First-principles data

## a-Si₃N₄ with 4.3 NH₂/nm² and 4.3 NH/nm², F atom (in F5Mo; bonded to Mo; F-Mo 1.92 Å) of reacted MoF6 (split into F5Mo (on N) and F (on Si)), surface coverage 0.86 nm⁻²
r²SCAN ΔSCF on r²SCAN+rVV10 geometries results
remark: its lab check passed, but had no case like this; one small patch, and a learned potential made the glass; the surface is metastable, as it has a lower form; other products may be lower; less sure, as electrons probably drifted into a level that the hole pulls down
core-level F 1s binding energy (from the vacuum level of the adsorbate-free surface, calibrated to one measured line): 687.43 eV

## bare W(110), F atom (bonded to 2 W of the surface; one of 2 alike) of reacted XeF2 (split into Xe (on W) and 2 × F (on W)), coverage 0.88 per nm²
PBEsol ΔSCF on r²SCAN+rVV10 geometries results
remark: its lab check passed, but had no case like this; other products may be lower
core-level F 1s binding energy (from the Fermi level, calibrated to one measured line): 684.50 eV

## clean TiN(100) slab, F atom (bonded to Mo, and to Ti of the surface; one of 4 alike) of intact adsorbed MoF6, surface coverage 0.86 nm⁻²
PBEsol ΔSCF on r²SCAN+rVV10 geometries results
remark: its lab check passed, but had no case like this
core-level F 1s binding energy (from the Fermi level, calibrated to one measured line): 684.50 eV

## Al₂O₃ (amorphous, 7.2 surface OH per nm²), F atom (in C2F3O2; bonded to C; one of 3 alike) of reacted CF3COOH (split into C2F3O2 (on Al) and H (on O)), surface coverage 0.90 nm⁻²
r²SCAN ΔSCF on r²SCAN+rVV10 geometries results
remark: its lab check passed, but had no case like this; one small patch, and a learned potential made the glass; the surface is metastable, as it has a lower form; other products may be lower
core-level F 1s binding energy (from the vacuum level of the adsorbate-free surface, calibrated to one measured line): 693.52 eV